{"formula": "WTiIr2O8", "sg": "Cmm2", "case": "-1% equibiaxial strain in (100)", "xc": "DFT (r2SCAN)", "volume [Å³ per atom]": 11}
{"formula": "MgTiN2", "sg": "P3m1", "xc": "DFT (PBEsol)", "volume [Å³ per atom]": 11}
{"formula": "NbHf2TaSi4", "sg": "Pmmm", "xc": "DFT (PBEsol)", "volume [Å³ per atom]": 16}
{"formula": "HfS2", "sg": "Pca21", "xc": "PET-OMat-S (machine-learned potential)", "volume [Å³ per atom]": 20}
{"formula": "Ta2Se3", "sg": "P21/m", "case": "ε_[100] = +0.5%, uniaxial", "xc": "DFT (PBEsol)", "volume [Å³ per atom]": 19}
{"formula": "Sc4In2AlN7", "sg": "I4mm", "xc": "DFT (PBEsol)", "volume [Å³ per atom]": 11}
{"formula": "ErNiGa5", "sg": "P4/mmm", "xc": "DFT (r2SCAN)", "volume [Å³ per atom]": 17}
{"formula": "In4Al2P3Sb2As", "sg": "R3", "case": "-2.25% biaxial strain in the (10-10) plane", "xc": "vdW-DF2", "volume [Å³ per atom]": 29}
{"formula": "La3In2Ga", "sg": "P-3m1", "case": "+0.8% equibiaxial strain in (11-20)", "xc": "r²SCAN+rVV10", "volume [Å³ per atom]": 29}
{"formula": "C7H8S", "sg": "P21", "xc": "r²SCAN+D4", "volume [Å³ per atom]": 10}
{"formula": "MgTaCoAu", "sg": "P4mm", "xc": "DFT (PBEsol)", "volume [Å³ per atom]": 15}
{"formula": "ordered Zr0.5Ti0.5O2", "sg": "I41md", "case": "at a pressure of 3 GPa", "xc": "rigid-ion Morse (force field)", "volume [Å³ per atom]": 12}